DFT results

1. Rb2MoO2F4 (space group Cmc21): r2SCAN calculated minimum direct energy gap 4.01 eV
2. zinc tantalum oxide (Zn4Ta2O9) (space group #2): HSE06 calculated minimum direct energy gap 4.85 eV, calculated band gap including spin-orbit coupling 4.70 eV, calculated Eg^dir (with SOC) 4.79 eV
3. Ba3InBi3 (space group P63/m): r²SCAN+rVV10 calculated minimum direct energy gap 1.15 eV, calculated band gap including spin-orbit coupling 0.60 eV
4. praseodymium yttrium copper oxide (PrYCu2O4) (space group #164): HSE06 (remark: 4f levels left out) calculated minimum direct energy gap 3.92 eV